r2SCAN + Boltzmann transport gives intermetallic CaNiIn₄ (Cmcm, orthorhombic) (remark: this method missed its lab check) an a-axis phonon-limited resistivity at 295 K of 9.53 uOhm cm, a ρ_b(295 K), phonon-limited of 20.9 uOhm cm, a phonon-limited electrical resistivity along c at 295 K of 15.3 uOhm cm and a ρ_ph,avg at 295 K (average over directions) of 13.7 uOhm cm.